DFT results

r2SCAN run on CoCN₂ [P6₃/mmc] finished: DOS within ~0.4 eV of EF = 0.327 states/eV per atom